Calculated properties

According to optB88-vdW//r2SCAN+rVV10, bis(N,N'-diisopropylacetamidinato)cobalt adsorbed on pristine Ru(0001) (1.57 nm² cell) (remark: not checked against measurements; the adsorbed molecule has a nearly broken bond) has an adsorption energy for molecular (undissociated) adsorption, negative if favorable of -3.79 eV.
According to transition-state theory on r2SCAN+rVV10, tetrakis(dimethylamido)zirconium adsorbed on a full inhibitor layer of aniline (bound by aniline + OH* → C6H6N* + H2O; 2.3 per nm²), less one molecule per cell, on hydroxylated m-ZrO2(-111) with 4.5 × 10¹⁴ bridging OH/cm² (1.33 nm² cell) (remark: not checked against measurements; with estimated vibrations) has an Arrhenius desorption activation energy of the intact molecule at 250 °C of 2.05 eV, a log10 of the attempt frequency for molecular desorption in s⁻¹ at 250 °C of 25.2, a log10 of the rate constant for non-dissociative desorption in s⁻¹ at 150 °C of 0.8, a log10 of the rate constant for non-dissociative desorption in s⁻¹ at 250 °C of 5.5 and a log10 of the rate constant for non-dissociative desorption in s⁻¹ at 350 °C of 8.6.
According to transition-state theory on optB88-vdW//r2SCAN+rVV10, the reaction O-H* + LaCp3 → O-La(C5H5)2* + CpH (LaCp3 = tris(cyclopentadienyl)lanthanum) at a full inhibitor layer of aniline (bound by aniline + OH* → C6H6N* + H2O; 4.2 per nm²), less one molecule per cell, on amorphous HfO2 with 6.7×10¹⁴ OH/cm² (1.19 nm² cell, gas at 10 Pa) (remark: not checked against measurements; a surface atom is drawn up, over an unknown barrier; an unconfirmed saddle; one patch of a glass that a learned potential made; with estimated vibrations) has a log10 of the net rate per site in s⁻¹ at 150 °C, ignoring competing reactions of -8.6, a log10 of the net rate per site in s⁻¹ at 250 °C, ignoring competing reactions of -7.2 and a log10 of the net rate per site in s⁻¹ at 350 °C, ignoring competing reactions of -6.4.
At the transition-state theory on rev-vdW-DF2//r2SCAN+rVV10 level, the reaction RuO4 → RuO3* + O* at a full inhibitor layer of butyltrihydroxysilane (bound by Si(nBu)(OH)3 → SiC4H11O3* + ½ H2; 5.6 per nm²) on bare TiN(100) (1.78 nm² cell, gas at 10 Pa) (remark: not checked against measurements; from a constrained structure, not a true saddle; the final products' energy is unknown; with estimated vibrations) shows a log10 of the net rate per site in s⁻¹ at 150 °C, ignoring competing reactions of -39.4, a log10 of the net rate per site in s⁻¹ at 250 °C, ignoring competing reactions of -32.0 and a log10 of the net rate per site in s⁻¹ at 350 °C, ignoring competing reactions of -26.9.
At the transition-state theory on HSE06-D3(BJ)//r2SCAN+rVV10 level, the reaction Ru(C5H5)(CO)2* + H2 → RuH(CO)2* + CpH on amorphous WO3 with 4.1 OH per nm² (a model of tungsten's native oxide), carrying the product of O-H* + RuCpEt(CO)2 → O-Ru(C5H5)(CO)2* + C2H6 (1.46 nm² cell, gas at 10 Pa) (remark: not checked against measurements; a lower path may exist; one patch of a glass that a learned potential made; the precursor's own reaction is doubtful) shows a log10 of the forward rate constant from the adsorbed state (s⁻¹) at 250 °C of -4.7.
At the ωB97M-V//r2SCAN+rVV10 level, bis(cyclopentadienyl)ruthenium adsorbed on a-Al2O3 (F coverage: 7.2 nm⁻²) (1.11 nm² cell) (remark: not checked against measurements; one patch of a glass that a learned potential made; the slab has a lower form) shows an adsorption energy for molecular (undissociated) adsorption, negative if favorable of -1.06 eV.
At the HSE06-D3(BJ)//r2SCAN+rVV10 level, the reaction Ru(EtCp)2 → RuC14H17* + H* (Ru(EtCp)2 = bis(ethylcyclopentadienyl)ruthenium) at a full inhibitor layer of (dimethylamino)trimethylsilane (bound by SiMe3(NMe2) → SiC3H9* + C2H6N*; 0.7 per nm²) on dried amorphous SiO2 with 1.4 × 10¹⁴ free OH/cm² and strained, exposed surface Si (1.45 nm² cell) (remark: not checked against measurements; an unconfirmed saddle; one patch of a glass that a learned potential made; the slab has a lower form) shows a transition-state energy relative to the separated reactants of 0.87 eV and an energy barrier with respect to the adsorbed state of 2.04 eV.
At the r2SCAN+rVV10 level, the reaction Hf(MeCp)2Me2 → C14H19Hf* + H* (by C-H scission; Hf(MeCp)2Me2 = dimethylbis(methylcyclopentadienyl)hafnium) at a full inhibitor layer of aniline (bound by aniline → C6H6N* + ½ H2; 2.7 per nm²) on pristine W(110) (1.48 nm² cell) (remark: not checked against measurements) shows a transition-state energy relative to the separated reactants of 0.49 eV, an energy barrier with respect to the adsorbed state of 1.37 eV, a TS energy on the inhibited surface relative to that on the uninhibited surface, each at its best site of 3.08 eV and a ΔE, separated reactants → adsorbed products of -0.39 eV.
At the transition-state theory on optB88-vdW//r2SCAN+rVV10 level, bis(ethylcyclopentadienyl)ruthenium adsorbed on a full inhibitor layer of (dimethylamino)trimethylsilane (bound by SiMe3(NMe2) + H* → SiC3H9* + C2H7N; 2.8 per nm²) on wurtzite ZnO(0001) surface hydroxylated with 5.6 OH/nm² at bridging sites (1.44 nm² cell) (remark: not checked against measurements; the polar slab has an unscreened field; with estimated vibrations) shows a log10 of the rate constant for non-dissociative desorption in s⁻¹ at 150 °C of 11.6 and a log10 of the rate constant for non-dissociative desorption in s⁻¹ at 250 °C of 12.9.
According to r2SCAN+rVV10, the reaction RuO4 → RuO3* + O* on pristine Cu(110) (1.08 nm² cell) has a Ru–O separation at the saddle point for the bond that breaks of 2.50 Å, a lower bound on the imaginary frequency of the transition state of 42 cm⁻¹ and a zero-point energy of the transition state less that of the separated reactants of -0.02 eV.
According to transition-state theory on r2SCAN+rVV10, the reaction Mo(CO)6 → Mo(CO)5* + CO* on bare CoSi2(111) with the surface stacking sequence Si/Co/Si (1.10 nm² cell, gas at 10 Pa) (remark: this method missed its lab check on sticking probabilities; a higher saddle may lie on the way; a lower, reacted state exists; includes a rearrangement of the surface; other bonds change too; the adsorbed molecule has a nearly broken bond; the product can fall back, so it assumes a further step that takes 1 s) has a log10 of the net rate per site in s⁻¹ at 150 °C, ignoring competing reactions of 4.2, a log10 of the net rate per site in s⁻¹ at 250 °C, ignoring competing reactions of 1.7, a log10 of the net rate per site in s⁻¹ at 350 °C, ignoring competing reactions of -1.2 and a log10 of the net rate per site in s⁻¹ at 450 °C, ignoring competing reactions of -3.2.
According to transition-state theory on rev-vdW-DF2//r2SCAN+rVV10, MoCl5 adsorbed on a full inhibitor layer of butanethiol (bound by BuSH + OH* → C4H9S* + H2O; 5.8 per nm²) on hydroxyl-covered hexagonal La2O3(0001) (OH coverage 10.0 nm⁻²) (1.20 nm² cell, gas at 10 Pa) (remark: not checked against measurements; the slab has a lower form; the surface has many forms, and lower ones may exist; with estimated vibrations) has a log10(equilibrium coverage) of the molecularly adsorbed species at 400 °C, as a fraction of sites and with reactions neglected of -10.0.